Calculated properties

According to r2SCAN on HSE06 geometries, the C_O–Ga_Si center in alpha-quartz silica [No. 154] (charge 0, spin 1/2, about C1 symmetry, nucleus: O with 2 Si at 1.60 to 1.61 Å, 2.86 Å from the atom with the most spin) has a ¹⁷O quadrupole coupling constant of -5.19 MHz and an integrated spin magnetization in the atom's Voronoi volume of 0.016 electrons. At the DD-PBE0 on HSE06 geometries level, P on O's site in monoclinic HfO2 [P21/c] (charge 0, spin 1/2, on the O site with 3 Hf at a mean 2.08 Å, about C1 symmetry, nucleus: O with 3 Hf at 2.06 to 2.17 Å, 2.59 Å from the atom with the most spin) (remark: this charge is never the stable one; the sign means little, as η is near 1) shows a ¹⁷O quadrupole coupling constant of 1.27 MHz.